Calculated properties

Within HSE06 hybrid DFT, K on the Zr site (KZr) in orthorhombic perovskite CaZrO<sub>3</sub> (substitution level 1/8) is found to have an a of 5.811 angstrom, a b-axis lattice constant of 8.156 angstrom, a c lattice constant of 5.637 angstrom, an average nearest-neighbor distance at the 6-coordinate dopant site of 2.489 angstrom and a lattice volume change on a per-atom basis of 3.979 %.
Ta<sub>2</sub>Ru<sub>3</sub>IrAl<sub>2</sub> (space group P4mm, tetragonal) was studied in r2SCAN meta-GGA, where its a equals 3.071 angstrom, its c lattice constant equals 12.36 angstrom, its ρ equals 12.98 g cm⁻³, its average nearest-neighbour interatomic distance equals 2.637 angstrom and its minimum nearest-neighbour distance equals 2.617 angstrom.
CsLiTiF<sub>6</sub> (space group P312, trigonal) was studied in HSE06 hybrid DFT, where its a equals 5.309 angstrom, its c lattice constant equals 6.465 angstrom, its ρ equals 3.175 g cm⁻³, its average nearest-neighbour interatomic distance equals 2.018 angstrom and its minimum nearest-neighbour distance equals 1.874 angstrom.
Zr5MnSb3 (space group P63/mcm) was studied in r2SCAN meta-GGA, where its a equals 8.667 angstrom and its c lattice constant equals 5.840 angstrom.